Simulation summary

According to DFT-PBEsol, substitutional Cu on the Zn site (site 5 of 5) in monoclinic MgZn7SSe7 (Cm, no. 8) (14.3% Cu-doped) (remark: doubtful) has a total spin moment ms of the cell of 0.350 Bohr magnetons and a max. atomic spin moment ms of 0.102 Bohr magnetons.

According to DFT-r2SCAN, substitutional Zn on the Fe site in cubic strontium iron niobate (Sr2FeNbO6) (Fm-3m, no. 225) (1 out of 4) (remark: not the ground state) has a total spin moment ms of the cell of 14.03 Bohr magnetons and a max. atomic spin moment ms of 3.869 Bohr magnetons.

According to TM, a neutral vacant O site in monoclinic Sr6Sn2O (P2_1/c, no. 14) (cell size N_atoms = 36) (remark: doubtful) has a total spin moment ms of the cell of 0.101 Bohr magnetons and a max. atomic spin moment ms of 0.002 Bohr magnetons.

At the DFT-PBEsol level, substitutional Se on the Br site in tetragonal BeCu2Br4 (I-42m, no. 121) (1 out of 20) shows a total spin moment ms of the cell of 0.914 Bohr magnetons and a max. atomic spin moment ms of 0.163 Bohr magnetons.

According to DFT-r2SCAN, substitutional Al on the Ge site (site 3 of 3) in orthorhombic SnGe3O8 (Pmmm, no. 47) (1 out of 9) (remark: doubtful) has a total spin moment ms of the cell of 0.336 Bohr magnetons and a max. atomic spin moment ms of 0.051 Bohr magnetons.

According to DFT-PBEsol, substitutional Se on the Ga site in chalcopyrite copper gallium sulfide (I-42d, no. 122) (10% Se-doped) has a total spin moment ms of the cell of 1 Bohr magnetons and a max. atomic spin moment ms of 0.205 Bohr magnetons.

At the r2SCAN+rVV10 level, a neutral Ba interstitial in trigonal BaIrPdO6 (P312, no. 149) (cell size N_atoms = 27) shows a total spin moment ms of the cell of 7 Bohr magnetons and a max. atomic spin moment ms of 0.993 Bohr magnetons.

At the DFT-r2SCAN level, substitutional Ir on the Si site in stishovite (silica) (P4_2/mnm, no. 136) (1 out of 16) shows a total spin moment ms of the cell of 1 Bohr magnetons and a max. atomic spin moment ms of 0.517 Bohr magnetons.

According to r2SCAN+D3(BJ), In substituting for Ge in Ga2Ge2O7 (C2/m) (1 in 6) has a total spin moment ms of the cell of 1 Bohr magnetons and a max. atomic spin moment ms of 0.189 Bohr magnetons.

At the DFT-r2SCAN level, substitutional Cl on the O site (4-fold site) in orthorhombic MgCuVO4 (Cmcm, no. 63) (1 out of 16) shows a total spin moment ms of the cell of 1 Bohr magnetons and a max. atomic spin moment ms of 0.753 Bohr magnetons.

At the DFT-r2SCAN level, Au substituting for Mo (site 2 of 2) in α-NiMoO4 (C2/m) (1 in 4) shows a total spin moment ms of the cell of 7 Bohr magnetons and a max. atomic spin moment ms of 1.635 Bohr magnetons.

According to DFT (LDA), substitutional Ta on the Bi site (site 1 of 3) in nevskite (bismuth monoselenide) (1 out of 18) (remark: doubtful: the moment doesn't fit the electron count, so bands are partly filled on this k-mesh) has a total spin moment ms of the cell of 1.636 Bohr magnetons and a max. atomic spin moment ms of 0.857 Bohr magnetons.

According to DFT-PBEsol, substitutional Sc on the Hf site in tetragonal HfSnO4 (I-4m2, no. 119) (1 out of 5) has a total spin moment ms of the cell of 0.999 Bohr magnetons and a max. atomic spin moment ms of 0.086 Bohr magnetons.

At the DFT-PBEsol level, Al substituting for Co in hcp Co (P63/mmc) (1 in 36) (remark: doubtful) shows a total spin moment ms of the cell of 54.13 Bohr magnetons.

According to DFT-r2SCAN, substitutional Ga on the Zn site (site 2 of 2) in orthorhombic Cs2Zn3S4 (Ibam, no. 72) (1 out of 12) has a total spin moment ms of the cell of 1 Bohr magnetons and a max. atomic spin moment ms of 0.258 Bohr magnetons.

At the DFT-r2SCAN level, substitutional N on the O site (site 1 of 2) in tetragonal MgBi2O6 (P4_2/mnm, no. 136) (1 out of 24) shows a total spin moment ms of the cell of 1 Bohr magnetons and a max. atomic spin moment ms of 0.862 Bohr magnetons.